{"compound": "surface reaction HCOOH* → HCO* + OH* on Rh(111) precovered with 1.3 (Cp)/nm²", "system": "supercell area of 1.57 nm²", "method": "rev-vdW-DF2", "remark": "not checked against measurements", "reaction energy with each species adsorbed separately [eV]": -0.18}
{"compound": "dissociation of adsorbed HCO into CH* and O* on Al-terminated NiAl(100)", "method": "rev-vdW-DF2", "remark": "not checked against measurements", "reaction energy with each species adsorbed separately [eV]": -1.02}